* [CeCl(H₂O)₇]3+ (solvent: water), square antiprismatic, singlet: ωB97M-V/SMD//B3LYP-D4 with no outer waters Ce partial atomic charge (IAO) 1.45 e, intrinsic atomic orbital (IAO) partial charge of the Cl ligand -0.29 e, mean IAO partial charge on the H₂O ligands 0.26 e, most positive H atomic charge (IAO) 0.447 e
* [Ce(OH)₃(H₂O)₄]⁺ in aqueous solution, pentagonal bipyramid, 2S+1 = 1: ωB97M-V/SMD//B3LYP-D4 with no outer waters Ce partial atomic charge (IAO) 1.35 e, mean IAO partial charge on the H₂O ligands 0.17 e, IAO charge per coordinated OH group (avg.) -0.34 e, most positive H atomic charge (IAO) 0.431 e